Simulation summary

## monoclinic Ag8In2Al [#12]
r2SCAN meta-GGA results
absorption of a small sphere in water (400 to 700 nm): 19 μm²/μm³
absorption of a small sphere in water (700 to 1350 nm): 3.3 μm²/μm³

## MgRu2Si [Fm-3m]
r2SCAN meta-GGA results
absorption of a small sphere in water (400 to 700 nm): 24 μm²/μm³
absorption of a small sphere in water (700 to 1350 nm): 3.8 μm²/μm³